{"formula": "TiNb4W2Zn", "sg": "P4mm", "xc": "r2SCAN", "E_f [eV atom⁻¹]": -0.04}